monoclinic AgAu2Sc2InO6 (C2/m); r²SCAN; density ρ 7.86 g/cm3; energy relative to the most stable decomposition products 17 meV atom⁻¹; atomisation energy per atom 5.14 eV atom⁻¹
triclinic Rb2SrB3CN2 (P1); r²SCAN+rVV10; E_f -0.7 eV atom⁻¹
monoclinic BaRuIrB2 (barium ruthenium iridium boride) (C2/c); r²SCAN; surface energy of the most stable facet and termination 0.49 J/m2; work function Φ for the most stable facet and termination 1.85 eV
Ba3Sr3Be2O8 (C2); r²SCAN; V/N 16 Å3/atom
tetragonal TiRe2 intermetallic (I4/mmm); r²SCAN; E_f -0.4 eV atom⁻¹
tetragonal Sr2CuRuO6 (strontium copper ruthenium oxide) (P4/mbm); r²SCAN; N(E_F) 0.147 per eV per atom
orthorhombic CuZnI3 (copper zinc iodide) (C222_1); r²SCAN+rVV10; density ρ 5.30 g/cm3; atomisation energy per atom 2.51 eV atom⁻¹
tetragonal NiPd4SnSi (nickel palladium tin silicide) (P4/mmm); r²SCAN; V/N 15 Å3/atom
Sr3Ni4 (C2/m); r²SCAN+rVV10; V/N 27 Å3/atom
tetragonal Zn2NiO4 (zinc nickel oxide) (P4_122), gap: HSE06, wavelength: 589, thickness: 500; an independent-particle absorption spectrum (r²SCAN, shifted to HSE06's gap); calculated optical absorption edge minus bandgap 0.12 eV; n at 589 nm 3.21; optical birefringence at 589 nm 0.120
cubic Al32AsP31(110) surface (P-43m); r²SCAN; E_surf 1.0 J/m2
tetragonal TiFeCo2 intermetallic (P4/mmm); r²SCAN; calculated energy band gap 0.0 eV
wurtzite-derived Zn2SbN3; r²SCAN; V/N 13 Å3/atom
Cd2GeTe4 (P-42m), (110) surface; r²SCAN+rVV10; E_surf 0.5 J/m2
hexagonal BaHgO2 (barium mercury oxide) (P6_322); r²SCAN+rVV10; shear elastic modulus 17 GPa; E-modulus 48 GPa
hexagonal YAuO2 (yttrium gold oxide) (P6_3/mmc); r²SCAN; V/N 16 Å3/atom
trigonal NiB36N36 (P3m1); r²SCAN+rVV10; K_0 142 GPa
orthorhombic Y2AlO4Cl (Pbcm); r²SCAN+rVV10; density ρ 4.56 g/cm3; energy relative to the most stable decomposition products 51 meV atom⁻¹; atomisation energy per atom 6.73 eV atom⁻¹
cubic MgPdS (magnesium palladium sulfide) (F-43m); r²SCAN; E_f -0.7 eV atom⁻¹
orthorhombic Ti3N2 (titanium nitride) (Immm), dilute Cu dopant; r²SCAN; Cu solution enthalpy 2.83 eV; copper solution energy E_sol at saturation 2.86 eV; Cu impurity relaxation volume Ω_rel -0.3 Å³; solution enthalpy difference (at saturation minus from the element) 0.02 eV
orthorhombic Ni2GeO4 (Pnma); r²SCAN+U; particle elongation (Gibbs–Wulff construction) 1.06; flatness of the minimum-surface-energy crystal shape 1.25; Wulff area ratio A_{hkl}/A_total for the dominant form 36 %; mean specific surface energy of the Wulff polyhedron 1.28 J/m2; formation energy E_f of 5 nm NPs -1.429 eV atom⁻¹; sphericity of the Wulff shape 0.92
trigonal Sr3Be5ZnAs6 (strontium beryllium zinc arsenide) (P31m); r²SCANh; V/N 20 Å3/atom
rhombohedral Li4Th2Bi2Te3 (lithium thorium bismuth telluride) (R-3m); r²SCAN+D4; V/N 30 Å3/atom
orthorhombic CaCu3Pt2Ru2O12 (Pmmn); r²SCAN; density ρ 8.10 g/cm3; energy relative to the most stable decomposition products 40 meV atom⁻¹; atomisation energy per atom 4.69 eV atom⁻¹; N(E_F) 0.17 per eV per atom